Simulation summary

DFT-LDA predicts that the Cu2 La3 Sn2 (100) surface [Immm] (thickness t = 8.8 Å) has a net magnetization of 0.00 μ_B/atom.
DFT (PBEsol) predicts that Ge2 Ni1 Ti1 [P4/nmm] (remark: without LO-TO splitting) has a highest-frequency Γ mode without LO–TO splitting of 282 cm⁻¹.